When MgO3Pb (space group R3c) is calculated with HSE06, the calculated bandgap is 2.07 eV.

We ran r2SCAN on a (3 1 1)-oriented quaternary Heusler CoMnNiSn surface and found that its surface energy σ is 1.67 J m-2.

When Ba2CdS3 (space group Pnma) (gap: G0W0, wavelength: 589, thickness: 500) is calculated with r2SCAN with independent particles and G0W0's gap, the difference in optical absorption threshold between polarizations is 0.19 eV, the optical absorption coefficient α at 589 nm is 0.00 per μm, the theoretical maximum solar cell efficiency for a film 500 nm thick is 0.2 %, the ion-clamped dielectric constant within the independent-particle approximation (IPA) is 4.73 and the Abbe number (νd) is 20.4.

When O8Si2V3 (space group P2_1/c) is calculated with HSE06, the net magnetic moment μ is 0.00 μB per atom.

We ran r2SCAN+rVV10 on a (1 1 0)-oriented zinc-blende MgSe surface and found that its surface energy σ is 0.64 J m-2.

We ran r2SCAN on NSi3V5 (space group P6_3/mcm) (temperature: 300) and found that its 4-phonon to total scattering rate ratio for heat-carrying modes (phonon BTE, r2SCAN, 300 K) is 4.0 % and its Λ50 at 300 K (phonon BTE, r2SCAN) is 56.7 nm.

When GdTe2 (space group P4/nmm) is calculated with r2SCAN, the modulus of rigidity is 28 GPa and the E is 72 GPa.

We ran DD-r2SCANH with spin-orbit coupling on CdAlSbS (space group R3m) and found that its difference between the lowest direct and fundamental band gaps (E_dir − Eg) in DD-r2SCANH is 0.00 eV.

We ran r2SCAN on CaPbZn (space group P6_3/mmc) and found that its modulus of rigidity is 29 GPa and its E is 70 GPa.

We ran r2SCAN+DMFT at 600 K with a fixed double counting, paramagnetic on Y2ScFeGe3 (space group C2/m) (double counting: fixed, bands: r2scan, kelvin: 600) and found that its paramagnetic DMFT band gap is 0.0 eV, its maximum single-axis long-lived local moment of the paramagnetic phase from DMFT is 0.98 Bohr magnetons and its maximum root-mean-square z component of the instantaneous local moment in DMFT is 2.04 Bohr magnetons.

We ran r2SCAN on Ni5P4 (space group P63mc) and found that its ΔHf is -0.50 eV atom⁻¹.

When a (1 0 1)-oriented COTi3 surface (space group C2/c) is calculated with r2SCAN, the surface energy σ is 1.70 J m-2.

When Ag2Mg3Pt (space group P-3m1) (compare: mixture) is calculated with PBEsol, the GGA-PBEsol atomic volume is 16.81 Å³/atom and the PBEsol formation energy is -0.446 eV atom⁻¹.

We ran r2SCAN+rVV10 on a (0 0 1)-oriented K2Se4W surface (space group Pnma) and found that its surface energy σ is 0.19 J m-2.

When the (20-1) surface of Ba3Mo2O8 (space group C2/c) is calculated with r2SCAN, the IP is 2.85 eV.

We ran AFQMC on cohesion (against r2SCAN) on BaGe6N8 (space group Imm2) and found that its change in cohesive energy on going from DFT to auxiliary-field QMC is 0.09 eV atom⁻¹.